Computed values

- YRe2SiC (Cmcm), ε = +1.5% along [001], all other strain components zero: r2SCAN average nearest-neighbor distance 2.213 angstrom, d_min(Si–first shell) 2.487 angstrom, maximum first-shell bond length around silicon 2.505 angstrom